DFT results

aqueous half-reaction [Ge(OH)3(H2O)2]⁺ + 2 H⁺ + 2 e⁻ ⇌ [Ge(OH)(H2O)3]⁺ + H2O
functional: DLPNO-CCSD(T)/CBS//B3LYP-D4 plus ωB97M-V/SMD solvation with no outer waters
remark: the same calculation in ωB97M-V/SMD missed its lab check; the method's mean absolute error on like measurements is 0.29 V
standard reduction potential E° versus the standard hydrogen electrode: -0.06 V

the gas-phase dissociative electron attachment e⁻ + SeCl(OMe) → SeCl + OCH3⁻
functional: PBE0-D3(BJ)//ωB97X-D3(BJ)
remark: not checked against measurements
thermodynamic threshold (T = 0 K): 0.81 eV

AsH3⁺ + Ga⁻ ion-pair channel in gas-phase electron–Ga(AsH3) collisions
functional: PBE0-D3(BJ)//ωB97X-D3(BJ)
remark: not checked against measurements; an atom's spin-orbit lowering may be too small
thermodynamic threshold (T = 0 K): 9.62 eV

AlMe3 adsorbed on fluorinated bixbyite In2O3(111), with 10.1 F per nm², undissociated, 0.56 molecules/nm²
functional: r²SCAN+rVV10
remark: partly dissociated, with a bond stretched by over 18%; one of several forms of this termination; at best metastable, as a reacted form is lower in r2SCAN+rVV10
slab deformation energy: 1.45 eV
adsorbate deformation energy: 3.22 eV
adsorbate-surface interaction energy relative to the deformed fragments: -6.86 eV
nonlocal correlation contribution to the adsorption energy (dispersion): -0.34 eV

free pair of neutral rubidium and lanthanum atoms, lowest potential curve found, separated-atom asymptote set to zero
functional: scalar-relativistic CCSD(T)
remark: not checked against measurements
E_int at R = 2.8 Å: 0.424 eV
E_int at R = 3 Å: 0.056 eV
E_int at R = 3.25 Å: -0.204 eV

H at an interstitial site in amorphous In-Ga-Zn oxide (In:Ga:Zn = 2:3:1 at. ratio), H bound to Zn/Ga at 1.75/2.19 Å, q = 0, no O closer to H than the one at 2.02 Å
functional: r²SCAN
remark: a learned potential made the glass
QB(H): -0.19 e

a-HfO2 (6.7 OH/nm²), MoF6 adsorbed, 1.19 nm² supercell
functional: r²SCAN+rVV10
remark: includes a rearrangement of the surface; one patch of a glass that a learned potential made
nearest-neighbor distance from the molecule's Mo to surface O: 1.74 Å
nearest-neighbor distance from the molecule's F to surface Hf: 2.13 Å
nearest-neighbor distance from the molecule's F to surface H: 1.89 Å
maximum adsorption-induced Mo–F bond stretching in the molecule: 17 %
sum of the Bader net atomic charges over the adsorbed molecule: -0.72 e

gas-phase ion-pair formation e⁻ + GeCl3(dmp) → GeCl3⁻ + dmp⁺ (rearranged) + e⁻, dmp: 3-dimethylaminopropyl
functional: B2GP-PLYP-D3(BJ)//ωB97X-D3(BJ)
remark: not checked against measurements
thermodynamic threshold (T = 0 K): 4.55 eV

hydroxylated alpha-Al2O3 (0001) carrying 15.3 × 10¹⁴ bridging OH/cm², band of the Mo-O stretch of O bonded to two Al and Mo (mixed with the skeletal bend at Al bonded to six O; one mode per cell) at the reacting site after the step O-H* + MoOCl4 → O-MoOCl3* + HCl, cell area 1.4 nm²
functional: r²SCAN+rVV10
remark: such values missed their lab check in r2SCAN+rVV10; the product may have lower forms; less sure, as it couples to atoms that were held
harmonic frequency ω: 746 cm-1

α-cristobalite SiO2(101) with 4.9 single silanols per nm², reaction O-HfCl3* + Me2NNH2 → O-HfCl2(NHNMe2)* + HCl (co-reactant's ligand exchange; following O-H* + HfCl4 → O-HfCl3* + HCl; the grafted Hf is bonded to one O and one OH of the surface), 1.63 nm² cell
functional: rev-vdW-DF2//r²SCAN+rVV10
remark: not checked against measurements
E_ads before reaction (negative = bound): -1.06 eV
net reaction energy including product desorption, from separated reactants to separated products: 0.22 eV
reaction energy ΔE, separated reactants → adsorbed products (before desorption): -0.16 eV
energy of desorption of the gaseous product: 0.38 eV

LiGa in Fd-3m, at the r2SCAN equilibrium geometry
functional: r²SCAN
ρ₀ × λ, isotropic constant electron mean free path: 78.9 ×10⁻¹⁶ Ω m²

wz-Al0.75Sc0.25N with a cation-site Ga concentration of 8.33%, (0001) film, +3% biaxial strain, one Al32Sc12Ga4N48 SQS
functional: r²SCAN+rVV10
effective CN of Al: 4.0
average bond length lav of Al: 1.924 Å
effective CN of Ga: 4.0
average bond length lav of Ga: 1.977 Å
effective CN of Sc: 4.1
average bond length lav of Sc: 2.107 Å